Computed values

Task: estimate the r2SCAN result for Ba3Pd8Au (R3m).
Answer: distance between nearest palladium atoms 2.73 angstrom, shortest Pd–Au bond length 2.89 angstrom and shortest Ba–Pd bond length 3.10 angstrom